Simulation summary

| Formula | System | Theory | Remark | Result |
|---|---|---|---|---|
| atomic Cl adsorbed on hydroxylated α-Al2O3(0001), with 5.1 terminal OH and 5.1 bridging OH per nm² | coverage 0.73 per nm² | r²SCAN+rVV10 | - | shortest bond from adsorbate Cl to surface O 2.46 angstrom; shortest H···Cl hydrogen-bond distance (surface O-H donor) 1.99 angstrom |
| Cl2 adsorbed on amorphous InGaZnO4 with 6.9 OH per nm² | coverage 0.86 per nm², intact | r²SCAN+rVV10 | one small patch, and a learned potential made the glass; the surface is metastable, as it has a lower form | shortest bond from adsorbate Cl to surface O 2.24 angstrom; shortest H···Cl hydrogen-bond distance (surface O-H donor) 2.30 angstrom; largest Cl-Cl bond length change, adsorbed minus free molecule 0.118 angstrom |
| atomic Cl adsorbed on α-quartz SiO2(0001) with 9.7 geminal silanols per nm² | coverage 0.70 per nm² | r²SCAN+rVV10 | - | shortest bond from adsorbate Cl to surface O 2.40 angstrom; shortest H···Cl hydrogen-bond distance (surface O-H donor) 2.14 angstrom |
| atomic Cl adsorbed on AlN(10-10), with one OH on each top Al and one H on each top N | coverage 1.08 per nm² | r²SCAN+rVV10 | the surface is metastable, as it has a lower form | shortest bond from adsorbate Cl to surface O 2.38 angstrom; shortest H···Cl hydrogen-bond distance (surface O-H donor) 2.37 angstrom |